Computed values

The mean spectrum of 8 random O atoms in amorphous In2O3 (defect-free, quenched sample 3, 1 eV broadening, energy scale calibrated to ZnO's measured peak) was studied in r²SCAN with half a core hole (remark: such values missed their lab check; a learned potential made the glass), where its O K-edge absorption threshold (taken at a cross-section of 0.25 Mb) equals 531.23 eV, its center of mass of the O K-edge XAS spectrum between 528 and 548 eV equals 538.40 eV, its position of the 1st of 2 absorption peaks at the O K edge equals 533.4 eV and its O K-edge XAS peak position (peak 2 of 2) equals 539.6 eV.

Within r²SCAN with half a core hole, an O atom (of a hydroxyl; neighbours In at 2.12 Å (which has 6 O), In at 2.20 Å (6 O), In at 2.38 Å (6 O); H at 0.984 Å; 0.98 Å from the defect) at interstitial H (charge +1; as a hydroxyl; nearest metals In at 2.7 Å, In at 2.7 Å, In at 2.8 Å, In at 3.0 Å and In at 3.1 Å) in In-Ga-Zn oxide (amorphous, 4:1:1 metal atomic ratio) (1 eV broadening, energy scale calibrated to ZnO's measured peak) (remark: such values missed their lab check; a learned potential made the glass; the structure isn't a minimum in HSE06; includes a lasting rearrangement of the glass) is found to have an O K-edge absorption threshold (taken at a cross-section of 0.25 Mb) of 533.17 eV, a center of mass of the O K-edge XAS spectrum between 528 and 548 eV of 540.08 eV, a position of the 1st of 3 absorption peaks at the O K edge of 534.9 eV, an O K-edge XAS peak position (peak 2 of 3) of 539.3 eV and a position of the 3rd of 3 oxygen K-edge X-ray absorption peaks of 544.9 eV.

Within LAK with a full core hole on r²SCAN geometries, an O atom (neighbours Ga at 1.81 Å (which has 4 O), Ga at 1.88 Å (5 O), Zn at 1.97 Å (5 O)) in a-InGaZnO4 model prepared by cooling at 270 K/ps (defect-free, quenched sample 4, 1 eV broadening, energy scale calibrated to ZnO's measured peak) (remark: such values missed their lab check; a learned potential made the glass) is found to have an O K-edge absorption threshold (taken at a cross-section of 0.25 Mb) of 532.77 eV, a center of mass of the O K-edge XAS spectrum between 528 and 548 eV of 538.62 eV, a position of the 1st of 3 absorption peaks at the O K edge of 534.4 eV, an O K-edge XAS peak position (peak 2 of 3) of 535.8 eV and a position of the 3rd of 3 oxygen K-edge X-ray absorption peaks of 539.8 eV.

An O atom (neighbours Zn at 1.88 Å (which has 4 O), Zn at 1.91 Å (4 O), Zn at 1.96 Å (4 O)) in amorphous In-Zn-O with In:Zn = 1:3 (defect-free, quenched sample 1, 1 eV broadening, energy scale calibrated to ZnO's measured peak) was studied in r²SCAN with half a core hole (remark: such values missed their lab check; a learned potential made the glass), where its O K-edge absorption threshold (taken at a cross-section of 0.25 Mb) equals 531.45 eV, its center of mass of the O K-edge XAS spectrum between 528 and 548 eV equals 538.87 eV, its position of the 1st of 4 absorption peaks at the O K edge equals 535.0 eV, its O K-edge XAS peak position (peak 2 of 4) equals 536.9 eV, its position of the 3rd of 4 oxygen K-edge X-ray absorption peaks equals 544.7 eV and its O K-edge NEXAFS peak position (4th of 4) equals 547.4 eV.

Within LAK with a full core hole on r²SCAN geometries, a hydroxyl's O at interstitial H (charge +1) in In-Ga-Zn oxide (amorphous, 1:3:6 metal atomic ratio) (remark: such values missed their lab check; a learned potential made the glass; some sites aren't minima in HSE06; some sites include a lasting rearrangement of the glass) is found to have an O K-edge onset (σ = 0.25 Mb, 1 eV broadening, calibrated to expt. ZnO peak, avg. of 15 sites) of 533.53 eV, a minimum O K-edge absorption onset over 15 sites (cross-section threshold 0.25 Mb, 1 eV broadening, calibrated to the measured ZnO peak) of 532.77 eV, a max E_onset of the O K edge (15 sites, σ_abs = 0.25 Mb, broadening 1 eV, aligned to exp. ZnO peak) of 534.18 eV, a spread (1 s.d.) of the X-ray absorption onset at the oxygen K edge among 15 sites of 0.39 eV, an O K-edge absorption onset averaged over the 3 sites bonded to 1 Ga and 1 Zn (0.25 Mb threshold, 1 eV broadening, calibrated to the measured ZnO peak) of 533.51 eV and an O K-edge absorption onset averaged over the 3 sites bonded to 1 In and 2 Zn (0.25 Mb threshold, 1 eV broadening, calibrated to the measured ZnO peak) of 533.36 eV.

Within r²SCAN with a full core hole, an O atom (neighbours Zn at 2.04 Å (which has 4 O), In at 2.07 Å (5 O), In at 2.14 Å (5 O), In at 2.28 Å (6 O)) in amorphous In-Zn-O with In:Zn = 1:1 (defect-free, quenched sample 3, 1 eV broadening, energy scale calibrated to ZnO's measured peak) (remark: such values missed their lab check; a learned potential made the glass) is found to have an O K-edge absorption threshold (taken at a cross-section of 0.25 Mb) of 531.75 eV, a center of mass of the O K-edge XAS spectrum between 528 and 548 eV of 538.24 eV, a position of the 1st of 2 absorption peaks at the O K edge of 534.1 eV and an O K-edge XAS peak position (peak 2 of 2) of 538.2 eV.

Within LAK with a full core hole on r²SCAN geometries, an O atom (neighbours Ga at 1.83 Å (which has 4 O), Ga at 1.89 Å (4 O), Zn at 1.92 Å (4 O); 2.41 Å from the defect) at an O vacancy (charge 0; the missing O was bonded to 3 Ga; nearest metals Ga at 1.5 Å, Ga at 1.7 Å, Ga at 2.6 Å, Ga at 3.4 Å and Zn at 3.4 Å) in amorphous In-Ga-Zn oxide (In:Ga:Zn = 1:2:1) (1 eV broadening, energy scale calibrated to ZnO's measured peak) (remark: such values missed their lab check; a learned potential made the glass) is found to have an O K-edge absorption threshold (taken at a cross-section of 0.25 Mb) of 532.71 eV, a center of mass of the O K-edge XAS spectrum between 528 and 548 eV of 538.81 eV, a position of the 1st of 3 absorption peaks at the O K edge of 536.0 eV, an O K-edge XAS peak position (peak 2 of 3) of 538.4 eV and a position of the 3rd of 3 oxygen K-edge X-ray absorption peaks of 543.5 eV.

An O atom (neighbours Ga at 1.90 Å (which has 4 O), Ga at 2.04 Å (5 O), Zn at 2.05 Å (4 O); 2.38 Å from the defect) at an O vacancy (charge +2; the missing O was bonded to 2 In, 1 Ga and 1 Zn; nearest metals In at 2.1 Å, Ga at 2.2 Å, Zn at 2.5 Å, Zn at 3.6 Å and In at 3.6 Å) in amorphous In-Ga-Zn oxide (In:Ga:Zn = 1:3:2) (1 eV broadening, energy scale calibrated to ZnO's measured peak) was studied in r²SCAN with half a core hole (remark: such values missed their lab check; a learned potential made the glass), where its O K-edge absorption threshold (taken at a cross-section of 0.25 Mb) equals 531.62 eV, its center of mass of the O K-edge XAS spectrum between 528 and 548 eV equals 538.44 eV, its position of the 1st of 3 absorption peaks at the O K edge equals 534.2 eV, its O K-edge XAS peak position (peak 2 of 3) equals 536.2 eV and its position of the 3rd of 3 oxygen K-edge X-ray absorption peaks equals 539.2 eV.

Within LAK with a full core hole on r²SCAN geometries, an O atom (neighbours In at 2.05 Å (which has 5 O), Ga at 2.07 Å (5 O), In at 2.24 Å (6 O), In at 2.31 Å (5 O)) in amorphous In-Ga-Zn oxide (In:Ga:Zn = 2:1:1) (defect-free, quenched sample 1, 1 eV broadening, energy scale calibrated to ZnO's measured peak) (remark: such values missed their lab check; a learned potential made the glass) is found to have an O K-edge absorption threshold (taken at a cross-section of 0.25 Mb) of 531.24 eV, a center of mass of the O K-edge XAS spectrum between 528 and 548 eV of 538.47 eV, a position of the 1st of 3 absorption peaks at the O K edge of 533.8 eV, an O K-edge XAS peak position (peak 2 of 3) of 540.6 eV and a position of the 3rd of 3 oxygen K-edge X-ray absorption peaks of 546.5 eV.

An O atom (neighbours Ga at 1.81 Å (which has 4 O), In at 2.08 Å (6 O), In at 2.17 Å (5 O)) in In-Ga-Zn oxide (amorphous, 3:1:1 metal atomic ratio) (defect-free, quenched sample 4, 1 eV broadening, energy scale calibrated to ZnO's measured peak) was studied in r²SCAN with half a core hole (remark: such values missed their lab check; a learned potential made the glass), where its O K-edge absorption threshold (taken at a cross-section of 0.25 Mb) equals 531.44 eV, its center of mass of the O K-edge XAS spectrum between 528 and 548 eV equals 538.80 eV, its position of the 1st of 3 absorption peaks at the O K edge equals 534.2 eV, its O K-edge XAS peak position (peak 2 of 3) equals 539.5 eV and its position of the 3rd of 3 oxygen K-edge X-ray absorption peaks equals 541.8 eV.

An O atom (neighbours Ga at 1.83 Å (which has 4 O), In at 2.14 Å (4 O), In at 2.17 Å (6 O); 2.18 Å from the defect) at an O vacancy (charge +2; the missing O was bonded to 1 In and 2 Ga; nearest metals Ga at 2.3 Å, Ga at 2.3 Å, Ga at 2.6 Å, Ga at 2.8 Å and In at 3.1 Å) in amorphous In-Ga-O with In:Ga = 1:1 (1 eV broadening, energy scale calibrated to ZnO's measured peak) was studied in r²SCAN with half a core hole (remark: such values missed their lab check; a learned potential made the glass), where its O K-edge absorption threshold (taken at a cross-section of 0.25 Mb) equals 531.92 eV, its center of mass of the O K-edge XAS spectrum between 528 and 548 eV equals 538.47 eV, its position of the 1st of 5 absorption peaks at the O K edge equals 533.4 eV, its O K-edge XAS peak position (peak 2 of 5) equals 535.4 eV, its position of the 3rd of 5 oxygen K-edge X-ray absorption peaks equals 537.3 eV and its O K-edge NEXAFS peak position (4th of 5) equals 539.3 eV.

An O atom (neighbours Zn at 1.96 Å (which has 4 O), Zn at 1.99 Å (4 O), In at 2.05 Å (5 O); 3.53 Å from the defect) at an O vacancy (charge 0; the missing O was bonded to 2 In and 1 Ga; nearest metals Ga at 1.5 Å, In at 1.8 Å, Zn at 3.2 Å, In at 3.3 Å and Zn at 3.4 Å) in In-Ga-Zn oxide (amorphous, 5:1:6 metal atomic ratio) (1 eV broadening, energy scale calibrated to ZnO's measured peak) was studied in LAK with a full core hole on r²SCAN geometries (remark: such values missed their lab check; a learned potential made the glass; includes a lasting rearrangement of the glass), where its O K-edge absorption threshold (taken at a cross-section of 0.25 Mb) equals 531.02 eV, its center of mass of the O K-edge XAS spectrum between 528 and 548 eV equals 538.24 eV, its position of the 1st of 4 absorption peaks at the O K edge equals 533.6 eV, its O K-edge XAS peak position (peak 2 of 4) equals 535.5 eV, its position of the 3rd of 4 oxygen K-edge X-ray absorption peaks equals 540.0 eV and its O K-edge NEXAFS peak position (4th of 4) equals 544.7 eV.